Within vdW-DF-cx, INNi3Sn2 (R3m, no. 160) (-1.5% uniaxial strain along [1-100]) is found to have a mean density of states in a window of roughly ±0.2 eV centred on EF of 0.469 states/eV per atom.

Within DFT (PBEsol), PtNiSi2 (Pmn21) is found to have a mean density of states in a window of roughly ±0.2 eV centred on EF of 0.273 states/eV per atom.

Within DFT (PBE), TaNbCN (R3m) (-1% biaxial strain in the (10-10) plane) is found to have a mean density of states in a window of roughly ±0.2 eV centred on EF of 0.294 states/eV per atom, an average Fermi velocity of 7.788 10⁵ m/s, a ΔE vs. the undeformed cell of 4.185 meV/atom and an avg. in-plane stress (+ = tension) of -6.061 GPa.

Within DFT (PBEsol), PdTi2Zn (P4/mmm, no. 123) (+2% biaxial strain in the (001) plane, other dimensions held) is found to have a mean density of states in a window of roughly ±0.2 eV centred on EF of 1.108 states/eV per atom, an average Fermi velocity of 2.584 10⁵ m/s, a ΔE vs. the undeformed cell of 10.08 meV/atom and an avg. in-plane stress (+ = tension) of 5.555 GPa.

Within rev-vdW-DF2, GeO3Zn (R3m, no. 160) is found to have a mean density of states in a window of roughly ±0.2 eV centred on EF of 0.150 states/eV per atom.

Within rSCAN, Co3Pt2Ni3 (P-4m2) (+1.6% biaxial strain in the (001) plane) is found to have a mean density of states in a window of roughly ±0.2 eV centred on EF of 0.735 states/eV per atom, a spin polarization around the Fermi energy of -60.73 %, a largest atomic spin magnetic moment of 2.115 μ_B, a ΔE vs. the undeformed cell of 4.584 meV/atom and an avg. in-plane stress (+ = tension) of 3.846 GPa.

C2SiTa (P6_3mc, no. 186) was studied in DFT (PBE), where its mean density of states in a window of roughly ±0.2 eV centred on EF equals 0.367 states/eV per atom.

IrO4Sr2 (I4/mmm, no. 139) was studied in vdW-DF-cx, where its mean density of states in a window of roughly ±0.2 eV centred on EF equals 0.518 states/eV per atom.

MnFe5Sn2Ge2 (Cm) was studied in revTPSS, where its mean density of states in a window of roughly ±0.2 eV centred on EF equals 0.541 states/eV per atom, its spin polarization around the Fermi energy equals -4.46 % and its largest atomic spin magnetic moment equals 2.280 μ_B.

Within r2SCAN meta-GGA, C2GeRe4SiY2 (Amm2, no. 38) (-3.6% biaxial strain in the (001) plane, other dimensions held) (remark: doubtful: the average over energy may be far from the value at the Fermi level itself, and can even change the other way) is found to have a mean density of states in a window of roughly ±0.2 eV centred on EF of 0.445 states/eV per atom.

B2P3Sb (P3m1, no. 156) (on the lattice of GaB2P3) was studied in DFT (PBE), where its mean density of states in a window of roughly ±0.2 eV centred on EF equals 0.341 states/eV per atom.

NbRuCuAl (Pmmm) was studied in DFT-LDA, where its mean density of states in a window of roughly ±0.2 eV centred on EF equals 0.523 states/eV per atom and its average Fermi velocity equals 5.055 10⁵ m/s.

Within DFT (PBEsol), Sb2Zn3 (Pn-3m, no. 224) (at 4.5 GPa) (remark: doubtful) is found to have a mean density of states in a window of roughly ±0.2 eV centred on EF of 0.247 states/eV per atom.

Within DFT-LDA, AlCTi2 MAX phase is found to have a mean density of states in a window of roughly ±0.2 eV centred on EF of 0.334 states/eV per atom.

Sb2PI (R-3m) (at 4.5 GPa) was studied in DFT (PBEsol), where its mean density of states in a window of roughly ±0.2 eV centred on EF equals 0.535 states/eV per atom and its average Fermi velocity equals 8.209 10⁵ m/s.

Within WC, Mg3Na2P2S (P4/mmm) is found to have a mean density of states in a window of roughly ±0.2 eV centred on EF of 0.192 states/eV per atom.

GeSi3Sn4 (Pm, no. 6) (-2% uniaxial strain along [010]) was studied in r2SCAN meta-GGA, where its mean density of states in a window of roughly ±0.2 eV centred on EF equals 0.066 states/eV per atom.

Within DFT-LDA, ZrHfN2 (Pmmn) (-0.75% uniaxial strain along [010]) is found to have a mean density of states in a window of roughly ±0.2 eV centred on EF of 0.262 states/eV per atom.

Within DFT (PBE), Al4Pb (R-3m, no. 166) is found to have a mean density of states in a window of roughly ±0.2 eV centred on EF of 0.433 states/eV per atom.

In4PSb3 (P3m1, no. 156) (+1.6% biaxial strain in the (0001) plane) was studied in r2SCAN meta-GGA, where its mean density of states in a window of roughly ±0.2 eV centred on EF equals 0.039 states/eV per atom.

Nb2Se5 (I4/mmm, no. 139) was studied in RPBE, where its mean density of states in a window of roughly ±0.2 eV centred on EF equals 0.559 states/eV per atom.

Within DFT (PBEsol), Rh2CuAl5 (Pm) is found to have a mean density of states in a window of roughly ±0.2 eV centred on EF of 0.279 states/eV per atom.

GePdRu (P4/nmm, no. 129) (+3% biaxial strain in the (001) plane) was studied in DFT (PBE), where its mean density of states in a window of roughly ±0.2 eV centred on EF equals 1.233 states/eV per atom, its spin polarization around the Fermi energy equals -6.28 %, its largest atomic spin magnetic moment equals 0.269 μ_B, its ΔE vs. the undeformed cell equals 7.386 meV/atom and its avg. in-plane stress (+ = tension) equals 2.423 GPa.

InSb (C2/m, no. 12) was studied in DFT (PBE), where its mean density of states in a window of roughly ±0.2 eV centred on EF equals 0.579 states/eV per atom and its average Fermi velocity equals 10.24 10⁵ m/s.

PdPtGeSi (Pm) (+1.5% biaxial strain in the (001) plane, other dimensions held) was studied in SCAN, where its mean density of states in a window of roughly ±0.2 eV centred on EF equals 0.242 states/eV per atom.

Within optB86b-vdW, Al3Cd5 (Amm2, no. 38) (-1.5% biaxial strain in the (001) plane, other dimensions held) is found to have a mean density of states in a window of roughly ±0.2 eV centred on EF of 0.351 states/eV per atom.

Within DFT (PBEsol), CuO (P42/mmc) (-1% uniaxial strain along [110]) is found to have a mean density of states in a window of roughly ±0.2 eV centred on EF of 0.560 states/eV per atom and an average Fermi velocity of 2.962 10⁵ m/s.

LiPd3 (Pm-3m, no. 221) (on the lattice of LiAu3) was studied in DFT (PBEsol), where its mean density of states in a window of roughly ±0.2 eV centred on EF equals 1.095 states/eV per atom, its average Fermi velocity equals 2.828 10⁵ m/s, its polarization-averaged intraband plasma energy equals 4.990 eV and its direction-averaged ρλ equals 8.124 10⁻¹⁶ Ω m².

Within DFT (PBE), MoCu (P4/mmm) is found to have a mean density of states in a window of roughly ±0.2 eV centred on EF of 0.681 states/eV per atom and an average Fermi velocity of 5.735 10⁵ m/s.

B2 WMo (Pm-3m) was studied in DFT (PBEsol), where its mean density of states in a window of roughly ±0.2 eV centred on EF equals 0.535 states/eV per atom and its E − E(Ama2) equals -101.8 meV/atom.

Within vdW-DF2, CHfN2Ti2 (P3m1, no. 156) (+2% biaxial strain in the (0001) plane) is found to have a mean density of states in a window of roughly ±0.2 eV centred on EF of 0.400 states/eV per atom, a ΔE vs. the undeformed cell of 12.50 meV/atom and an avg. in-plane stress (+ = tension) of 8.775 GPa.

NbTaW2 (P4mm, no. 99) was studied in r2SCAN meta-GGA, where its mean density of states in a window of roughly ±0.2 eV centred on EF equals 0.587 states/eV per atom and its average Fermi velocity equals 7.359 10⁵ m/s.